Simulation summary

When TiGeO$_4$ (space group Cmmm) (temperature: 300) is calculated with r2SCAN meta-GGA, the highest principal lattice thermal conductivity (LTC) at 300 K from an r2SCAN phonon BTE calculation is 28.48 W/m-K, the isotopically pure average lattice thermal conductivity at 300 K (r2SCAN, BTE) is 19.85 W/m-K, the four-phonon contribution to the total scattering rate of heat-carrying phonons at 300 K (BTE, r2SCAN) is 7.4 %, the r2SCAN BTE mean free path Λ$_{50}$ at 50% thermal conductivity accumulation at 300 K is 24.8 nm, the κ$_{lat}$ along the a axis at 300 K from the phonon Boltzmann equation in r2SCAN is 13.74 W/m-K and the lattice thermal conductivity along the b axis at 300 K (BTE, r2SCAN) is 16.40 W/m-K.
We ran r2SCAN+rVV10 on ZnSb2 (space group P21/c) (temperature: 300) and found that its highest principal lattice thermal conductivity (LTC) at 300 K from an r2SCAN phonon BTE calculation is 9.02 W/m-K, its isotopically pure average lattice thermal conductivity at 300 K (r2SCAN, BTE) is 6.90 W/m-K, its four-phonon contribution to the total scattering rate of heat-carrying phonons at 300 K (BTE, r2SCAN) is 12.5 %, its r2SCAN BTE mean free path Λ$_{50}$ at 50% thermal conductivity accumulation at 300 K is 144.1 nm, its κ$_{lat}$ along the a axis at 300 K from the phonon Boltzmann equation in r2SCAN is 5.88 W/m-K and its lattice thermal conductivity along the b axis at 300 K (BTE, r2SCAN) is 5.77 W/m-K.
When HfTa$_3$O$_6$ (space group R$\bar{3}$) (temperature: 300) is calculated with r2SCAN meta-GGA, the highest principal lattice thermal conductivity (LTC) at 300 K from an r2SCAN phonon BTE calculation is 14.48 W/m-K, the isotopically pure average lattice thermal conductivity at 300 K (r2SCAN, BTE) is 13.07 W/m-K, the four-phonon contribution to the total scattering rate of heat-carrying phonons at 300 K (BTE, r2SCAN) is 2.9 %, the r2SCAN BTE mean free path Λ$_{50}$ at 50% thermal conductivity accumulation at 300 K is 153.6 nm, the κ$_{lat}$ along the a axis at 300 K from the phonon Boltzmann equation in r2SCAN is 12.35 W/m-K and the lattice thermal conductivity along the b axis at 300 K (BTE, r2SCAN) is 12.35 W/m-K.
We ran r2SCAN meta-GGA on ordered ZnSe$_{0.2}$S$_{0.8}$ (space group I$\bar{4}$m2) and found that its highest principal lattice thermal conductivity (LTC) at 300 K from an r2SCAN phonon BTE calculation is 19.69 W/m-K.
When ScSiTe$_3$ (space group R$\bar{3}$) (temperature: 300) is calculated with r2SCAN+rVV10, the highest principal lattice thermal conductivity (LTC) at 300 K from an r2SCAN phonon BTE calculation is 6.52 W/m-K, the isotopically pure average lattice thermal conductivity at 300 K (r2SCAN, BTE) is 4.84 W/m-K, the four-phonon contribution to the total scattering rate of heat-carrying phonons at 300 K (BTE, r2SCAN) is 5.5 %, the r2SCAN BTE mean free path Λ$_{50}$ at 50% thermal conductivity accumulation at 300 K is 62.2 nm, the κ$_{lat}$ along the a axis at 300 K from the phonon Boltzmann equation in r2SCAN is 6.52 W/m-K and the lattice thermal conductivity along the b axis at 300 K (BTE, r2SCAN) is 6.52 W/m-K.
When AlRhO$_3$ (space group R3m) (temperature: 300) is calculated with r2SCAN meta-GGA, the highest principal lattice thermal conductivity (LTC) at 300 K from an r2SCAN phonon BTE calculation is 111.93 W/m-K, the isotopically pure average lattice thermal conductivity at 300 K (r2SCAN, BTE) is 90.58 W/m-K, the four-phonon contribution to the total scattering rate of heat-carrying phonons at 300 K (BTE, r2SCAN) is 1.9 %, the r2SCAN BTE mean free path Λ$_{50}$ at 50% thermal conductivity accumulation at 300 K is 116.8 nm, the κ$_{lat}$ along the a axis at 300 K from the phonon Boltzmann equation in r2SCAN is 111.93 W/m-K and the lattice thermal conductivity along the b axis at 300 K (BTE, r2SCAN) is 111.93 W/m-K.
We ran r2SCAN+rVV10 on Cu$_2$MgGeTe$_4$ (space group I$\bar{4}$2m) and found that its highest principal lattice thermal conductivity (LTC) at 300 K from an r2SCAN phonon BTE calculation is 6.68 W/m-K.
When InGa$_2$P$_3$ (space group Imm2) (temperature: 300) is calculated with r2SCAN+rVV10, the highest principal lattice thermal conductivity (LTC) at 300 K from an r2SCAN phonon BTE calculation is 55.17 W/m-K, the isotopically pure average lattice thermal conductivity at 300 K (r2SCAN, BTE) is 51.32 W/m-K, the four-phonon contribution to the total scattering rate of heat-carrying phonons at 300 K (BTE, r2SCAN) is 18.2 %, the r2SCAN BTE mean free path Λ$_{50}$ at 50% thermal conductivity accumulation at 300 K is 487.3 nm, the κ$_{lat}$ along the a axis at 300 K from the phonon Boltzmann equation in r2SCAN is 55.17 W/m-K and the lattice thermal conductivity along the b axis at 300 K (BTE, r2SCAN) is 45.75 W/m-K.